DFT results

When Al-site Zn near the a-Al2O3/a-InGaZnO4 interface (0.9 Å into the amorphous Al2O3 from interface 1, at a site bonded to 4 O, Fermi level at the VBM of amorphous InGaZnO4, against hcp Zn and fcc Al) is calculated with DFT-r2SCAN (remark: one site in one model; includes a wider rearrangement of the stack; not converged with the cell's size; not checked against measurements), the defect formation energy in charge state +1 is 5.79 eV and the defect formation energy in charge state 0 is 5.94 eV. We ran DFT-r2SCAN on the (Be(In) + P(In)) complex in InP (charge +1, Cs symmetry, local vibrational mode: the 9th highest of 14 found about its light atoms, mostly of atoms other than the defect's Be and P, in a phonon gap) (remark: further local modes may be missing; the cell may be too small) and found that its E_kin(atom)/E_kin(mode) for one P at 2.28 Å from the defect P is 0.20, its squared amplitude of the normalized mass-weighted eigenvector on a P atom 2.29 Å from the defect Be is 0.16, its fraction of the mode's kinetic energy on one P atom 2.27 Å from the defect P (larger fraction of 2 such atoms) is 0.12, its E_kin(atom)/E_kin(mode) for one P at 2.29 Å from the defect P is 0.10, its fraction of the mode's kinetic energy on a P atom 2.27 Å from the defect P (smaller fraction of 2 such atoms) is 0.10 and its squared amplitude of the normalised mass-weighted eigenvector on a P atom 2.22 Å from the defect Be, larger of 2 such values is 0.06. When the reaction MoH2Cp2* → MoH2(Cp)* + (Cp)* on Mo(111) is calculated with optB88-vdW//rev-vdW-DF2 (remark: the same calculation in rev-vdW-DF2 missed its lab check; an adsorbate's ring lies on the surface, and has nearly left its metal; the barrier may be far too high, as the path may not begin at the reactant's lowest pose; it probably has a faster way to split; no saddle, as the path falls straight to the products), the energy of the highest point on the proposed path relative to the adsorbed reactant is 1.27 eV. When one Ar atom in amorphous La2Si2O7 (at one cell's lowest site, centred 2.89 Å from the nearest atom of the undisturbed glass, closest contact Ar to O 2.99 Å, at rest) is calculated with r2SCAN+rVV10 (remark: a learned potential made the glass), the q_Bader(Ar) is -0.02 e, the greatest distance moved by any atom of the glass is 0.16 angstrom and the deformation energy of the glass is 0.05 eV.